First-principles data

[r2SCAN+rVV10] Sr₂GaGeAs (P2₁/m): bulk modulus B = 38 GPa
[r²SCAN] ZrRh₆Ge₃P (P6̄m2): interband part of Im ε(ω) at a photon energy of 3 eV = 16, interband part of Im ε(ω) at a photon energy of 5 eV = 10
[r²SCAN] HfZr2Ni3Al3 (Amm2): D(EF) with spin-orbit interaction = 0.37 per eV per atom, cohesive energy including spin-orbit coupling = 5.31 eV/atom
[r2SCAN+U] Ca2SnVO6 (P21/c): average Ca Bader charge = 1.60 e, average Sn Bader charge = 2.55 e, average V Bader charge = 2.24 e, average O Bader charge = -1.33 e
[r²SCAN] Cs2CeZnO4 (I-4): Cs 5p PDOS per atom integrated over occupied states = 5.9, occupied Cs 5p band center relative to the valence band maximum = -7.89 eV, Ce 5d PDOS per atom integrated over occupied states = 1.7, occupied Ce 5d band center relative to the valence band maximum = -2.25 eV, Ce 4f PDOS per atom integrated over occupied states = 0.9, occupied Ce 4f band center relative to the valence band maximum = -1.33 eV
[HSE06] Cs₂TlSc₃F₁₂ (R3̄m): calculated bandgap energy = 6.56 eV
[r2SCAN+U] Sr₄NiSb₃O₁₂ (Im3̄m): Ni 3d PDOS per atom integrated over occupied states = 8.2, DOS-weighted average of E − EF over occupied Ni 3d states = -5.15 eV, Sb 5s PDOS per atom integrated over occupied states = 0.8, DOS-weighted average of E − EF over occupied Sb 5s states = -10.02 eV, Sb 5p PDOS per atom integrated over occupied states = 1.1, DOS-weighted average of E − EF over occupied Sb 5p states = -8.07 eV
[r2SCAN+rVV10 shifted to the HSE06 gap] Ba₆BiSb₂P (P2₁/c): calculated absorption onset relative to the band gap = 0.17 eV, E_onset (direct absorption, α = 10/μm) = 1.84 eV, direct absorption coefficient at 589 nm = 22 per μm, limiting efficiency of a 0.5-micrometre-thick solar cell based on the direct absorption spectrum = 28.7 %
[r²SCAN] TiVS₂ (Pmma): elastic modulus c11 = 209 GPa, elastic modulus c12 = 83.9 GPa, elastic modulus c13 = 77.7 GPa, elastic modulus c22 = 164 GPa, elastic modulus c23 = 39.2 GPa, elastic modulus c33 = 127 GPa
[r2SCAN+U] Ni₂Mn₃Cr(PO₄)₆ (P1): average electron effective mass = 1.40 m_e
[r²SCAN] Y₅Ga₂Ge (I4/mcm): interband part of Im ε(ω) at a photon energy of 0.5 eV = 54, interband part of Im ε(ω) at a photon energy of 0.75 eV = 29, interband part of Im ε(ω) at a photon energy of 1 eV = 27, interband part of Im ε(ω) at a photon energy of 1.25 eV = 32, interband part of Im ε(ω) at a photon energy of 1.5 eV = 26, interband part of Im ε(ω) at a photon energy of 2 eV = 11
[r2SCAN+U] CaMn(SO₄)₂ (C2/m): elastic modulus c46 = -3.0 GPa
[r²SCAN] Hf8C2O (C2/m): elastic modulus c11 = 287 GPa, elastic modulus c12 = 91.7 GPa, elastic modulus c13 = 85.9 GPa, elastic modulus c22 = 305 GPa, elastic modulus c23 = 87.8 GPa, elastic modulus c33 = 268 GPa
[r2SCAN+rVV10] C12H8N4Nd2O14 (C2/c): N 2p PDOS per atom integrated over occupied states = 3.6, occupied N 2p band center relative to the valence band maximum = -4.68 eV, H 1s PDOS per atom integrated over occupied states = 0.5, occupied H 1s band center relative to the valence band maximum = -6.93 eV
[r2SCAN+rVV10] Rb₃NaPa₂Te₆ (C2/m): DOS effective mass md* of the conduction band = 14 m_e, 300 K effective density of conduction-band states NC = 1.3e+21 cm⁻³, energy separation to the next conduction band of the same spin = 0.00 eV, m*_DOS,h = 28 m_e, effective density of states in the valence band at 300 K = 3.7e+21 cm⁻³, separation of the two highest valence bands in the VBM spin channel = 1.17 eV
[r2SCAN+rVV10] K2SnSeS (P21/m): formation energy = -1.03 eV/atom
[r2SCAN+U] NaMn₇O₁₂ (Im3̄): unscreened free-electron (Drude) plasma energy = 2.72 eV, opaque-surface solar absorptance α_sol = 74 %, T_vis of a 10 nm film = 70 %, average interband ε₂ between 800 and 2500 nm = 4.0
[r²SCAN] CrMn₂Pt₉ (P4/mmm): largest spin magnetic moment in an atom-centered sphere = 4.10 μB
[r2SCAN+U] erbium manganite (Pnma): Curie temperature excluding 4f moments = 89 K, MFA critical temperature neglecting the 4f magnetic moments = 141 K, Weiss constant θ without 4f-electron moments = 141 K, energy span of the magnon dispersion = 38 meV, Dsw = 32 meV Å², Aex = 0.91 pJ/m
[r²SCAN] Ca2IrPt3Ga4 (P-4m2): distance between the nearest platinum and gallium atoms = 2.48 angstrom, distance between the nearest iridium and gallium atoms = 2.49 angstrom, distance between the nearest calcium and gallium atoms = 3.21 angstrom
[r²SCAN] Pt₂Zn₃In₂ (P6₃/mmc): density of states at the Fermi level = 0.37 per eV per atom
[r2SCAN+U] TiGeVO₆ (P4₂nm): formation energy = -2.55 eV/atom
[r²SCAN] TiCo₂Rh (P4/mmm): bulk modulus B = 196 GPa
[r²SCAN] Ni₁₄IrPt (Amm2): density of states at the Fermi level = 1.05 per eV per atom
[r²SCAN] strontium hexagallate (P6₃mc): average electron effective mass = 0.29 m_e
[r²SCAN] BaMg(CO3)2 (R-3): in-plane electron effective mass m*ab = 1.1 m_e, electron effective mass me* along the c direction = 0.77 m_e
[r²SCAN] HoSe₂ (P4/nmm): mean atomic volume = 22.5 Å³ per atom
[r2SCAN+U shifted to the HSE06 gap] Ni₂Te₃O₈ (C2/c): E_onset (direct absorption, α = 1/μm) = 4.53 eV, calculated absorption onset relative to the band gap = 0.16 eV, E_onset (direct absorption, α = 10/μm) = 4.68 eV, direct absorption coefficient at 589 nm = 0.00 per μm, limiting efficiency of a 0.5-micrometre-thick solar cell based on the direct absorption spectrum = 0.0 %
[r²SCAN] Ti₄AuZn₃ (Pmma): magnetization = 0.39 T, P(EF) = 6 %
[r2SCAN+rVV10] CsKUSe₄ (Cmcm): average Bader volume per Cs atom = 38.5 Å^3, average Bader volume per K atom = 24.8 Å^3, average Bader volume per U atom = 18.5 Å^3, average Bader volume per Se atom = 40.1 Å^3
[r2SCAN+U] iron(III) borate (P2₁/c): distance between the nearest boron and oxygen atoms = 1.44 angstrom, distance between the nearest iron and oxygen atoms = 1.89 angstrom
[r²SCAN] Ta₄Ru₅Rh (C2/m): unscreened free-electron (Drude) plasma energy = 3.16 eV, lowest principal unscreened plasma frequency = 2.17 eV, opaque-surface solar absorptance α_sol = 43 %, T_vis of a 10 nm film = 12 %, energy width ΔE of the hyperbolic window = 0.00 eV, average interband ε₂ between 800 and 2500 nm = 34